Within scalar-relativistic r²SCAN, a pair of neutral Se and Bi atoms in vacuum (for the lowest state found, signed by the polarity of the bismuth end) is found to have a net electric dipole at a pair distance of 0.8 Å of -2.07 D, a net electric dipole at a pair distance of 0.9 Å of -1.51 D, a net electric dipole at a pair distance of 1 Å of -1.10 D, a net electric dipole at a pair distance of 1.1 Å of -0.88 D, a net electric dipole at a pair distance of 1.2 Å of -0.79 D and a net electric dipole at a pair distance of 1.3 Å of -0.75 D.

Within scalar-relativistic r²SCAN, an isolated pair of neutral Ni and Ta atoms (lowest electronic state found, positive if the Ta end is positive) is found to have a net electric dipole at a pair distance of 0.8 Å of 2.68 D, a net electric dipole at a pair distance of 0.9 Å of 2.74 D, a net electric dipole at a pair distance of 1 Å of 2.65 D, a net electric dipole at a pair distance of 1.1 Å of 2.52 D, a net electric dipole at a pair distance of 1.2 Å of 2.46 D and a net electric dipole at a pair distance of 1.3 Å of 1.22 D.

a pair of neutral Sr and Bi atoms in vacuum (for the lowest state found, signed by the polarity of the bismuth end) was studied in scalar-relativistic r²SCAN, where its net electric dipole at a pair distance of 2.4 Å equals -7.92 D, its net electric dipole at a pair distance of 2.6 Å equals -6.42 D and its net electric dipole at a pair distance of 2.8 Å equals -7.04 D.

a pair of neutral Ga and Rb atoms in vacuum (for the lowest state found, signed by the polarity of the rubidium end) was studied in scalar-relativistic r²SCAN, where its net electric dipole at a pair distance of 1.2 Å equals 6.25 D, its net electric dipole at a pair distance of 1.3 Å equals 6.54 D, its net electric dipole at a pair distance of 1.4 Å equals 6.76 D, its net electric dipole at a pair distance of 1.5 Å equals 6.93 D, its net electric dipole at a pair distance of 1.6 Å equals 7.04 D and its net electric dipole at a pair distance of 1.8 Å equals 7.15 D.

gaseous CuF2 was studied in PBE0-D3(BJ), where its dipole moment equals 0.00 D, its highest occupied molecular orbital (HOMO) energy equals -9.98 eV, its theoretical energy difference between the LUMO and the HOMO equals 4.24 eV, its ZPVE equals 10.7 kJ/mol, its entropy at 298 K and standard pressure equals 256 J/(mol K) and its harmonic wavenumber of the strongest infrared band equals 769 cm⁻¹.

Within ωB97X-D3(BJ), gaseous Nb((CH3)3CN)(N(CH3)2)3 is found to have a dipole moment of 0.88 D.

Within ωB97M-V without VV10//ωB97X-D3(BJ), gaseous AlF3(NCMe) (name: (acetonitrile)trifluoroaluminium) is found to have a dipole moment of 9.86 D.

Within scalar-relativistic r²SCAN, an isolated pair of neutral Ar and Rb atoms (lowest electronic state found, positive if the Rb end is positive) is found to have a net electric dipole at a pair distance of 0.5 Å of 0.46 D, a net electric dipole at a pair distance of 0.6 Å of 1.04 D, a net electric dipole at a pair distance of 0.7 Å of 0.76 D, a net electric dipole at a pair distance of 0.8 Å of 0.60 D, a net electric dipole at a pair distance of 0.9 Å of 0.44 D and a net electric dipole at a pair distance of 1 Å of 0.41 D.

a pair of neutral Si and Lu atoms in vacuum (for the lowest state found, signed by the polarity of the lutetium end) was studied in scalar-relativistic r²SCAN, where its net electric dipole at a pair distance of 1.2 Å equals 1.89 D, its net electric dipole at a pair distance of 1.3 Å equals 1.91 D, its net electric dipole at a pair distance of 1.4 Å equals 1.88 D, its net electric dipole at a pair distance of 1.5 Å equals 1.85 D, its net electric dipole at a pair distance of 1.6 Å equals 1.96 D and its net electric dipole at a pair distance of 1.8 Å equals 2.98 D.

gaseous BH2(SiMe3) (name: (trimethylsilyl)borane) was studied in ωB97M-V without VV10//ωB97X-D3(BJ), where its dipole moment equals 0.49 D.

gaseous HfF3(NH2) (name: amidotrifluorohafnium) was studied in ωB97M-V without VV10//ωB97X-D3(BJ), where its dipole moment equals 2.39 D.

gaseous Zn(N(CH3)2)(CH3) was studied in ωB97X-D3(BJ), where its dipole moment equals 0.34 D.

gaseous WOBr3 was studied in PBE0-D3(BJ), where its electric dipole moment equals 1.37 D, its highest occupied molecular orbital energy equals -6.38 eV, its theoretical ε$_{LUMO}$ − ε$_{HOMO}$ equals 2.66 eV, its zero-point vibrational energy equals 14.5 kJ/mol and its entropy S°(T) at T = 298 K equals 409 J/(mol K).

Within scalar-relativistic r²SCAN, an isolated pair of neutral Al and Ni atoms (lowest electronic state found, positive if the Ni end is positive) is found to have a net electric dipole at a pair distance of 1.8 Å of 0.24 D and a net electric dipole at a pair distance of 2 Å of 0.51 D.

Within PBE0-D3(BJ), gaseous Nb(SiMe3)Cl4 is found to have a dipole moment of 2.14 D, a highest occupied molecular orbital (HOMO) energy of -7.14 eV, a theoretical energy difference between the LUMO and the HOMO of 3.73 eV, a ZPVE of 307.4 kJ/mol, an entropy at 298 K and standard pressure of 538 J/(mol K) and a harmonic wavenumber of the strongest infrared band of 853 cm⁻¹.

gaseous Cu2(C5H10NSe2)4 (C5H10NSe2 has SMILES CCN(CC)C(=[Se])[Se-]) (from the crystal with space group P21/c, 2 formula units per primitive cell) was studied in rev-vdW-DF2, where its dipole moment equals 0.00 D and its mean Cu–Se bond distance equals 2.515 Å.

gaseous WCl4(OH)2 was studied in PBE0-D3(BJ), where its dipole moment equals 1.00 D, its highest occupied molecular orbital (HOMO) energy equals -8.69 eV, its theoretical energy difference between the LUMO and the HOMO equals 3.93 eV, its ZPVE equals 86.5 kJ/mol, its entropy at 298 K and standard pressure equals 428 J/(mol K) and its harmonic wavenumber of the strongest infrared band equals 628 cm⁻¹.

gaseous GeHFCl2 (name: dichlorofluorogermane) was studied in ωB97M-V without VV10//ωB97X-D3(BJ), where its dipole moment equals 1.90 D.

an isolated pair of neutral Si and Mn atoms (lowest electronic state found, positive if the Mn end is positive) was studied in scalar-relativistic r²SCAN, where its net electric dipole at a pair distance of 0.15 Å equals -1.95 D, its net electric dipole at a pair distance of 0.2 Å equals -2.52 D, its net electric dipole at a pair distance of 0.25 Å equals -3.10 D, its net electric dipole at a pair distance of 0.3 Å equals 2.00 D, its net electric dipole at a pair distance of 0.35 Å equals 1.96 D and its net electric dipole at a pair distance of 0.4 Å equals 1.80 D.

gaseous AlMeF2 (name: difluoro(methyl)aluminium) was studied in ωB97M-V without VV10//ωB97X-D3(BJ), where its dipole moment equals 2.28 D.

Within rev-vdW-DF2, gaseous Ni(S2CNEt2)2 (from the crystal with space group P21/c, 2 formula units per primitive cell) is found to have a dipole moment of 0.00 D, a lowest harmonic frequency ω$_{min}$ of 15 cm⁻¹ and a mean Ni–S bond distance of 2.198 Å.

Within PBE0-D3(BJ), gaseous AlBr3(NCMe) (NCMe: acetonitrile) is found to have a dipole moment of 9.81 D, a highest occupied molecular orbital (HOMO) energy of -7.55 eV, a theoretical energy difference between the LUMO and the HOMO of 6.01 eV, a ZPVE of 133.7 kJ/mol, an entropy at 298 K and standard pressure of 444 J/(mol K) and a harmonic wavenumber of the strongest infrared band of 468 cm⁻¹.

Within scalar-relativistic r²SCAN, a pair of neutral Si and Sc atoms in vacuum (for the lowest state found, signed by the polarity of the scandium end) is found to have a net electric dipole at a pair distance of 0.15 Å of -0.83 D, a net electric dipole at a pair distance of 0.2 Å of -0.12 D, a net electric dipole at a pair distance of 0.25 Å of 0.34 D, a net electric dipole at a pair distance of 0.3 Å of -0.12 D, a net electric dipole at a pair distance of 0.35 Å of 3.70 D and a net electric dipole at a pair distance of 0.4 Å of 3.84 D.

gaseous HfCl3(NC4H8) (name: trichloro(pyrrolidino)hafnium) was studied in ωB97M-V without VV10//ωB97X-D3(BJ), where its dipole moment equals 3.58 D.

gaseous Ti(SH)4 (name: tetrakis(sulfanyl)titanium) was studied in ωB97M-V without VV10//ωB97X-D3(BJ), where its dipole moment equals 0.04 D.

Within PBE0-D3(BJ), gaseous AlH(CH3)Br is found to have an electric dipole moment of 1.85 D, a highest occupied molecular orbital energy of -8.00 eV, a theoretical ε$_{LUMO}$ − ε$_{HOMO}$ of 6.70 eV, a zero-point vibrational energy of 113.2 kJ/mol and an entropy S°(T) at T = 298 K of 322 J/(mol K).

Within ωB97M-V without VV10//ωB97X-D3(BJ), gaseous AlMeCl (name: chloro(methyl)aluminium) is found to have a dipole moment of 2.06 D.

Within scalar-relativistic r²SCAN, a pair of neutral Ne and La atoms in vacuum (for the lowest state found, signed by the polarity of the lanthanum end) is found to have a net electric dipole at a pair distance of 1.8 Å of -1.64 D, a net electric dipole at a pair distance of 2 Å of -1.32 D, a net electric dipole at a pair distance of 2.2 Å of -1.22 D, a net electric dipole at a pair distance of 2.4 Å of -1.14 D, a net electric dipole at a pair distance of 2.6 Å of -1.06 D and a net electric dipole at a pair distance of 2.8 Å of -0.93 D.

an isolated pair of neutral Be and Al atoms (lowest electronic state found, positive if the Al end is positive) was studied in scalar-relativistic r²SCAN, where its net electric dipole at a pair distance of 0.05 Å equals -0.45 D, its net electric dipole at a pair distance of 0.07 Å equals -0.82 D, its net electric dipole at a pair distance of 0.1 Å equals -1.32 D, its net electric dipole at a pair distance of 0.125 Å equals -1.62 D, its net electric dipole at a pair distance of 0.15 Å equals -1.80 D and its net electric dipole at a pair distance of 0.2 Å equals -1.87 D.

Within ωB97M-V without VV10//ωB97X-D3(BJ), gaseous SiH2(OMe) (name: dihydrido(methoxo)silicon) is found to have a dipole moment of 1.24 D.

gaseous Sn(hfac)2 (hfac: hexafluoroacetylacetonato) was studied in PBE0-D3(BJ), where its dipole moment equals 1.01 D, its highest occupied molecular orbital (HOMO) energy equals -8.24 eV, its theoretical energy difference between the LUMO and the HOMO equals 5.15 eV, its ZPVE equals 351.6 kJ/mol, its entropy at 298 K and standard pressure equals 734 J/(mol K) and its harmonic wavenumber of the strongest infrared band equals 1243 cm⁻¹.

a pair of neutral Y and Au atoms in vacuum (for the lowest state found, signed by the polarity of the gold end) was studied in scalar-relativistic r²SCAN, where its net electric dipole at a pair distance of 1.4 Å equals -7.24 D, its net electric dipole at a pair distance of 1.5 Å equals -2.32 D, its net electric dipole at a pair distance of 1.6 Å equals -2.64 D, its net electric dipole at a pair distance of 1.8 Å equals 0.88 D, its net electric dipole at a pair distance of 2 Å equals 0.33 D and its net electric dipole at a pair distance of 2.2 Å equals -0.35 D.